the reaction SiH3CH3* → SiH2CH3* + H* on Si-terminated Mo3Si(110) precovered with 7.4 CH3 per nm², 1.35 nm² cell by harmonic transition-state theory on r²SCAN+rVV10//rev-vdW-DF2 (remark: the same calculation in rev-vdW-DF2 missed its lab check on clean surfaces' barriers; the layer has a lower arrangement that the search missed; the layer rearranges into a higher form than its reference, and a lower one may exist; any barrier to entering the layer is left out) -> log10 of the reactive sticking probability at 300 °C, assuming no blocking by the layer -2.8
(CH3)3CNH2(ads) → CH3C(CH2)(CH3)NH2(ads) + H(ads) on Mo(110) at a PhEt precoverage of 1.7 nm⁻², 1.75 nm² cell, PhEt: ethylbenzene by harmonic transition-state theory on RPBE//rev-vdW-DF2 (remark: the layer rearranges into a higher form than its reference, and a lower one may exist; the search may have missed a lower arrangement of the layer; any barrier to entering the layer is left out; may be too fast, as any rise to the separated fragments isn't counted) -> log10 of the reactive sticking probability at 300 °C, assuming no blocking by the layer -16.9
reaction SiHCl3* → SiHCl2* + Cl* on Si-terminated PtSi(011) (axes b < a < c) precovered with 3.8 PF3 per nm², slab cell with a surface area of 1.58 nm² by harmonic transition-state theory on RPBE//rev-vdW-DF2 (remark: the layer has a lower arrangement that the search missed; the barrier may be too high, as the path starts above the reactants' lowest state; the layer rearranges into a higher form than its reference, and a lower one may exist; the saddle is mainly another motion than the bond's breaking; may be too fast, as any rise to the separated fragments isn't counted) -> log10 of the reactive sticking probability at 300 °C, assuming no blocking by the layer -20.2
the reaction HCHO* → CH2* + O* on Rh(111) precovered with 1.9 acac per nm², 1.57 nm² cell, acac: acetylacetonate by harmonic transition-state theory on r²SCAN+rVV10//rev-vdW-DF2 (remark: the same calculation in rev-vdW-DF2 missed its lab check on clean surfaces' barriers; any barrier to entering the layer is left out; the slab's lower magnetic state isn't used) -> log10 of the reactive sticking probability at 300 °C, assuming no blocking by the layer -2.5
reaction Si2Cl6* → 2 SiCl3* on Ni-terminated δ-Ni2Si(100) (axes b < a < c) precovered with 1.9 PF3 per nm², slab cell with a surface area of 1.05 nm² by harmonic transition-state theory on r²SCAN+rVV10//rev-vdW-DF2 (remark: the same calculation in rev-vdW-DF2 missed its lab check on clean surfaces' barriers; close to its periodic image, so may depend on the cell's size; any barrier to entering the layer is left out; only an estimate, as no saddle converged) -> log10 of the reactive sticking probability at 300 °C, assuming no blocking by the layer 0.0
reaction Ru(PhEt)(chd)* → Ru(cyclo[CH2CHCHCHCHCH])(PhEt)* + H* on Ru(10-15) precovered with 1.2 PhEt per nm², 1.69 nm² cell, PhEt: ethylbenzene, chd: 1,3-cyclohexadiene by harmonic transition-state theory on rev-vdW-DF2 (remark: this method missed its lab check on clean surfaces' barriers; may be too fast, as any rise to the separated fragments isn't counted) -> log10 of the reactive sticking probability at 300 °C, assuming no blocking by the layer 0.0
the reaction ScCp2Cl* → Sc(cyclo[CCHCHCHCH])CpCl* + H* on Al/Sc-terminated Al3Sc(111) precovered with 15.3 Al per nm², 2.03 nm² cell by harmonic transition-state theory on optB88-vdW//rev-vdW-DF2 (remark: the same calculation in rev-vdW-DF2 missed its lab check on clean surfaces' barriers; the surface itself rearranges; may be too fast, as any rise to the separated fragments isn't counted) -> log10 of the reactive sticking coefficient at 300 °C -0.9
dissociation of adsorbed CoH(PF3)4 into adsorbed CoH(PF3)3 and PF3 on Si-terminated CoSi2(111) with 6.1 preadsorbed Co atoms per nm², slab cell with a surface area of 1.49 nm² by harmonic transition-state theory on r²SCAN+rVV10//rev-vdW-DF2 (remark: the same calculation in rev-vdW-DF2 missed its lab check on clean surfaces' barriers; may include the slab's own magnetism; the program warned about an electronic state; no saddle, as the path falls straight to the products; may be too fast, as any rise to the separated fragments isn't counted; further bonds break past the saddle) -> log10 of the reactive sticking coefficient at 300 °C 0.0
elementary step SiCl4* → SiCl3* + Cl* on RuSi(110) (CsCl structure, Ru/Si termination) precovered with 12.3 O nm⁻², slab cell with a surface area of 0.97 nm² by harmonic transition-state theory on r²SCAN+rVV10//rev-vdW-DF2 (remark: the same calculation in rev-vdW-DF2 missed its lab check on clean surfaces' barriers; the layer has a lower arrangement that the search missed; the surface itself rearranges; counts from the reactant's rearranged layer; the search may have missed a lower arrangement of the layer; may include a further rebuilding of the surface; only an estimate, as no saddle converged; may be too fast, as any rise to the separated fragments isn't counted; DFT didn't follow the whole path) -> log10 of the reactive sticking probability at 300 °C, assuming no blocking by the layer -17.8
the reaction AlH3(N(CH3)3)* → AlH3* + N(CH3)3* on Al-terminated Al3Ti(110) precovered with 7.1 CH3 per nm², 1.4 nm² cell by harmonic transition-state theory on optB88-vdW//rev-vdW-DF2 (remark: the same calculation in rev-vdW-DF2 missed its lab check on clean surfaces' barriers; the layer has a lower arrangement that the search missed; the search may have missed a lower arrangement of the layer; the layer is metastable; may be too fast, as any rise to the separated fragments isn't counted) -> log10 of the reactive sticking probability at 300 °C, assuming no blocking by the layer -0.1
*Ir(CH2CHCH2)(CO)3 → *Ir(CH2CCH2)(CO)3 + *H on CO*-precovered Ir(211), 7.7 CO* nm⁻², slab cell with a surface area of 1.82 nm² by harmonic transition-state theory on r²SCAN+rVV10//rev-vdW-DF2 (remark: the same calculation in rev-vdW-DF2 missed its lab check on clean surfaces' barriers; may be too fast, as any rise to the separated fragments isn't counted) -> log10 of the reactive sticking probability at 300 °C, assuming no blocking by the layer 0.0
reaction Cu(P(CH3)3)(Cp)* → Cu(cyclo[CCHCHCHCH])(P(CH3)3)* + H* on Al-terminated θ-CuAl2(001) precovered with 21.9 Cu per nm², slab cell with a surface area of 1.83 nm² by harmonic transition-state theory on r²SCAN+rVV10//rev-vdW-DF2 (remark: the same calculation in rev-vdW-DF2 missed its lab check on clean surfaces' barriers; the layer has a lower arrangement that the search missed; the surface itself rearranges; the layer is metastable; may be too fast, as any rise to the separated fragments isn't counted) -> log10 of the reactive sticking coefficient at 300 °C 0.0